With r2SCAN+rVV10, we obtain for a gain peak (mostly the Si-H stretch of SiH2 bonded to C and Si) in the infrared difference spectrum (after less before, reacting groups only, field normal to the surface, 20 cm-1 line width) of the step SiH3CH3(g) → SiH2CH3* + H* (at the two atoms of one dimer (bare Si and bare Si)) on clean (001) surface of Si0.5Ge0.5, 2×1-reconstructed (slab model with a cell area of 2.5 nm²) (remark: not checked against measurements; the product may have lower forms) an IR intensity gain per cell, expressed as a single line of equal peak height of 18 km/mol.
Calculations on an extra carbon atom in an interstitial position near the SiO2/SiC(11-20) boundary (4H polytype) (0.7 Å into the amorphous SiO2 from interface 2, bonded to 1 C + 1 O at charge +2, bonded to 1 C + 1 O + 1 Si at charge -2) with DFT-r2SCAN (remark: one site in one model; the same calculation in HSE06 missed its lab check) yield an ε(+2/0) − E_VBM, 4H-SiC of 0.64 eV.
With HISS, we obtain for Mn on Hf's site in HfSiO4 (space group I41/amd) (net spin 5 μB at charge +2 and 4 μB at charge +1) (remark: the spin is unsure; this method missed its lab check) a (+/2+) defect level above the top of the valence band of 0.69 eV and a (+/2+) defect level below the bottom of the conduction band of 7.51 eV.
With r2SCAN on HSE06 geometries, we obtain for the aluminum-tungsten pair (Al_Zr–W_Hf) in ZrHfO4 (space group Pc) (polar orthorhombic phase, Hf and Zr in alternate (001) planes, charge 0, spin 1/2, about C1 symmetry, nucleus: O with 1 W at 2.06 Å, 2 Zr at 2.12 to 2.24 Å, 1 Hf at 2.35 Å and 1 O at 2.37 Å, 2.06 Å from the atom with the most spin) a ¹⁷O nuclear quadrupole coupling e²Qq/h of -3.05 MHz and a Voronoi spin population of the atom of 0.041 electrons.